Simulation summary

Q: What does DFT-r2SCAN give for LaMoN3 [C2/c]?
A: The shear modulus is 38 GPa and the Young's modulus is 100 GPa.